Ta2CN in P4/mmm, (210) surface by r2SCAN => surface energy γ 1.89 J/m^2